| compound | symmetry | system | functional | calculated E_gap [eV] |
|---|---|---|---|---|
| Pb6Zn2S3Se5 | Pm | on the lattice of Pb6Cd2S3Se5 | GGA-PBEsol | 0.4 |
| ZrTiSiGe | #25 | under uniaxial strain of +3% in the [100] direction, other dimensions fixed | WC | 0.0 |